Simulation summary

tetragonal silver cadmium aluminum telluride (AgCd₂AlTe₄) (I4̄2m, no. 121), (001) face | r2SCAN+rVV10 | surface energy: 0.44 J/m²
tetragonal Tl₂HgSiTe₄ (I4̄2m, no. 121), (321) face | r2SCAN+rVV10 | surface energy: 0.36 J/m²